When gaseous MnI is calculated with ωB97M-V//PBE0-D3(BJ), the energy of the broken-symmetry quintet relative to the septet is 21.3 kJ/mol.
We ran r2SCAN on manganese diffusing by the vacancy mechanism in hexagonal TaSi2 (P6_222) (substitutional on the Ta site, paired with V_Ta) (remark: not checked against measurements) and found that its Eb(solute–vacancy), with Eb > 0 for attraction is 0.10 eV.
We ran HISS on Sn_Ga with added H near the a-HfO2/a-InGa3Zn2O8 interface (2.6 Å from interface 1 on the amorphous InGa3Zn2O8 side) (remark: one site in one model; includes a wider rearrangement of the stack; not checked against measurements) and found that its reaction energy of passivation with H2 as the atomic reservoir, EF at midgap of amorphous InGa3Zn2O8 (negative if exothermic) is -2.87 eV.
We ran RPBE//rev-vdW-DF2 on MoCl5(ads) → MoCl4(ads) + Cl(ads) on Mo(110) at a Cl precoverage of 8.0 nm⁻² (supercell area of 1.12 nm²) (remark: the barrier may be too high, as the path starts above the reactants' lowest state; the layer rearranges into a higher form than its reference, and a lower one may exist; the barrier may be too low, as DFT didn't follow the whole path; any barrier to entering the layer is left out; the top lies below the separated reactants or products) and found that its transition-state energy referenced to the vapour-phase reactant is 1.30 eV.
We ran ωB97M-V/SMD//B3LYP-D4 on the aqueous cleavage of the Si-O bond of SiF3-OAs(OH)2 (a cluster model of arsenic-doped oxide) by F⁻ (3 additional explicit H₂O, etchant at 1 mol L⁻¹, associative reaction path) (remark: this method missed its lab check) and found that its IM3 adduct electronic energy (vs. free reactants) is -97.4 kJ mol⁻¹, its electronic energy change from the isolated reactants to the fourth TS (cleavage of the silicon–oxygen bond) is -92.1 kJ mol⁻¹ and its E_elec(PC) rel. to isolated reactants is -106.4 kJ mol⁻¹.
We ran HSE06 on interstitial O atom in the vicinity of the a-HfO2/a-InGaZn4O7 interface (inside the amorphous HfO2 film, 4.3 Å off interface 1, +2 state bonded to 2 hafnium and 1 oxygen, -2 state bonded to 3 hafnium) (remark: one site in one model) and found that its total spin moment in charge state +2 is 0.00 Bohr magnetons, its nearest-neighbour distance of the O atom (O–O), q = +2 is 1.432 Å and its IAO charge of the O atom, charge state +2 is -0.40 e.
When a Ga atom (bonded to 4 O; 3.25 Å from the defect) at interstitial H (charge -1; as H on metal; nearest metals In at 1.7 Å, Zn at 2.8 Å, In at 3.1 Å, Ga at 3.2 Å and Ga at 3.2 Å) in a-InGaZnO (In:Ga:Zn = 3:2:1) is calculated with r2SCAN (remark: such values missed their lab check; a learned potential made the glass; usually not the lowest form at this charge), the ⁷¹Ga quadrupolar coupling constant C_Q is -9.9 MHz and the ηQ is 0.83.
We ran ωB97M-V without VV10//ωB97X-D3(BJ) on gaseous Nb(OEt)5 (name: pentaethoxoniobium) and found that its dipole moment is 1.40 D.
When the gas-phase reaction Hf(NEt2)(OMe)3 → Hf(NHEt)(OMe)3 + C2H4 is calculated with ωB97M-V//PBE0-D3(BJ) (remark: not checked against measurements), the ΔH‡_298K for a single step is 274.6 kJ mol⁻¹, the Gibbs free energy of activation at 298 K and 1 bar (one step) is 276 kJ mol⁻¹, the Gibbs free energy of activation at 500 K and 1 bar (one step) is 276 kJ mol⁻¹ and the Gibbs free energy of activation at 700 K and 1 bar (one step) is 276 kJ mol⁻¹.
When the surface step AlH2(N(CH3)3)* → AlH(N(CH3)3)* + H* on the Ir(111) surface is calculated with harmonic transition-state theory on RPBE//rev-vdW-DF2, the log10 kf(200 °C) in s⁻¹ is 12.3, the log10 kf(300 °C) in s⁻¹ is 12.5 and the log10 kf(400 °C) in s⁻¹ is 12.6.
We ran r2SCAN+rVV10 on fluorinated monoclinic ZrO2(001), with 7.5 bridging F per nm², after adsorbing 7.5 HF per nm² (1.07 nm² cell) (remark: a rebuilt layer, which a real surface needn't reach) and found that its broken backbonds per supercell is 4.
We ran r2SCAN+rVV10 on the reaction O-H* + O-Hf(NMe2)3* → (O)2Hf(NMe2)2* + HNMe2 (later ligand exchange; following O-H* + Hf(NMe2)4 → O-Hf(NMe2)3* + HNMe2; the grafted Hf is bonded to one O and one OH of the surface) on amorphous Ta2O5 with 4.7 OH per nm² (1.27 nm² cell) (remark: one patch of a glass that a learned potential made) and found that its R(H-N) in the transition-state geometry, new bond is 1.48 Å, its R(Hf-O) in the transition-state geometry, new bond is 2.16 Å, its transition-state interatomic distance of the O–H bond broken in the reaction is 1.13 Å, its transition-state interatomic distance of the Hf–N bond broken in the reaction is 2.11 Å and its lower bound on ν_imag at the transition state is 480 1/cm.
We ran transition-state theory on r2SCAN+rVV10 on the reaction Ru(tmm)(CO)3 → Ru(tmm)(CO)2* + CO (Ru(tmm)(CO)3 = tricarbonyl(trimethylenemethane)ruthenium) on amorphous Si3N4 film surface with NH2 and NH site densities of 4.3 and 4.3 nm⁻², respectively (supercell area 1.16 nm², p_gas = 10 Pa) (remark: this method missed its lab check on sticking probabilities; its edge-sharing tetrahedra may be unusually reactive; one patch of a glass that a learned potential made; the slab has a lower form) and found that its Arrhenius activation energy of the surface reaction starting from the adsorbed state at 250 °C is 1.58 eV, its log10 of the attempt frequency for reaction from the adsorbed state in s⁻¹ at 250 °C is 13.0, its common logarithm of the forward reaction rate coefficient (per second, from the adsorbed state) at 250 °C is -2.2, its log10 of the reverse rate constant in s⁻¹ at 250 °C is 5.2 and its log10 of the reaction probability per impingement at T = 250 °C is -13.8.
When gaseous GeH2MeCl⁺ (doublet, cation of: chloro(methyl)germane) is calculated with ωB97X-D3(BJ), the stockholder (Hirshfeld) charge on Ge is 0.56 e, the q_Hirshfeld of each terminal H on the central Ge is 0.03 e, the methyl ligand Hirshfeld charge q(Me) is 0.34 e, the stockholder (Hirshfeld) charge on Cl is 0.03 e, the Hirshfeld spin population ρ_spin(Ge) is 0.20 and the Hirshfeld spin density on each terminal H of the central Ge atom is 0.03.
We ran RPBE//r2SCAN+rVV10 on an inhibitor layer of methoxytrimethylsilane (bound by SiMe3(OMe) → SiC4H11O* + ½ H2) on clean (100)-oriented TiN surface (surface cell area 1.78 nm²) (remark: r2SCAN+rVV10 missed its lab check on layers' densities and losses; its electronic state is in doubt; this layer may not form) and found that its saturation coverage, until sites run out or further molecules gain over 0.5 eV less than the first is 2.2 molecules per nm².
We ran RPBE on rescaled r2SCAN geometries on a free-standing 1.16 nm thick (100) film of Ta (Im-3m) (7 atomic layers) (remark: this method missed its lab check on elements' work functions) and found that its WF is 3.67 eV.
When the band of the bend of SiH bonded to two Cl and Si (the higher in wavenumber of 2 such; one mode per cell) at the reacting site after the step SiH2Cl2(g) → SiHCl2* + H* (at the two atoms of one dimer (bare Si and bare Si)) on clean Si0.25Ge0.75(001)-2×1 (2.5 nm² surface cell) is calculated with r2SCAN+rVV10 (remark: the product may have lower forms), the ν̃_harm is 779 1/cm.
When wurtzite ZnO with Mg on 33.3% of the cation sites (stress-free, one quasi-random Zn32Mg16O48 cell) is calculated with LDA (remark: the same calculation in r2SCAN+rVV10 missed its lab check), the ordinary component of the high-frequency dielectric tensor, E ⊥ c is 4.00 and the ε∞ parallel to c is 4.09.
We ran r2SCAN+rVV10 on sphalerite-structure Al0.83Sc0.17N:Lu (16.7 at.% of cations) (fully relaxed Al32Sc8Lu8N48 supercell, one special quasi-random structure) and found that its average Bader charge per Al atom is 2.48 e, its average Bader charge per Sc atom is 1.86 e, its average Bader charge per Lu atom is 1.90 e and its average Bader charge per N atom is -2.28 e.
When the gas-phase DI channel e⁻ + FeOBr2 → 2e⁻ + FeBr2⁺ + O is calculated with B2GP-PLYP-D3(BJ)//ωB97X-D3(BJ) (remark: not checked against measurements; the double hybrid and the other functionals disagree; spin-contaminated), the thermodynamic energy threshold E_thr at 0 K is 11.25 eV.
We ran RPBE//rev-vdW-DF2 on CH2CHCHO(a) → CH2CHCO(a) + H(a) on the Rh(111) facet and found that its ETS − EIS, with the adsorbed reactant as initial state is 0.30 eV and its transition-state energy referenced to the vapour-phase reactant is -0.47 eV.
When the gas-phase dissociation Hf(OMe)4(NCMe) → Hf(OMe)4 + MeCN (NCMe: acetonitrile) is calculated with r2SCAN-D4//ωB97X-D3(BJ) (remark: not checked against measurements), the bond dissociation energy at 0 K is 0.32 eV.
When the reaction PH3(g) + H* → PH2* + H2(g) (exchange with a surface group; the two bonds swap partners) at a surface Si atom on H-terminated Si(001)-(2×1) with one subsurface C atom directly below the reaction site (2.36 nm² supercell) is calculated with r2SCAN+rVV10, the R(P-Si) in the transition-state geometry, new bond is 2.31 Å, the d(H–H) at the TS (bond formed) is 1.25 Å, the transition-state interatomic distance of the P–H bond broken in the reaction is 1.53 Å, the transition-state interatomic distance of the Si–H bond broken in the reaction is 1.85 Å and the lower bound on ν_imag at the transition state is 1349 1/cm.
We ran r2SCAN-D4//PBE0-D3(BJ) on the gas-phase reaction YCp3(SMe2) → YCp3 + Me2S (remark: not checked against measurements) and found that its BDE at 298 K is 64.1 kJ mol⁻¹.